Within r²SCAN+D4, SrCaMg4Ag8 [P4/mmm] (remark: doubtful: it includes the strain energy of another functional's geometry) is found to have a mixing enthalpy with respect to I4/mmm CaMg₂Ag₄ and I4/mmm SrMg₂Ag₄ of 1.656 meV per atom.